{"formula": "Ce₄CIBr₄", "sg": "C2/m", "xc": "r2SCAN+U", "magnetic moment per atom [μ_B/atom]": 0.18}
{"formula": "VI₂·2H₂O", "sg": "P1̄", "xc": "r2SCAN+U+rVV10", "magnetic moment per atom [μ_B/atom]": 0.00}
{"formula": "KBr₂F₈", "sg": "C2/m", "xc": "r2SCAN+rVV10", "magnetic moment per atom [μ_B/atom]": 0.00}
{"formula": "Y₇BCl₁₂", "sg": "R3̄", "xc": "r2SCAN+rVV10", "magnetic moment per atom [μ_B/atom]": 0.10}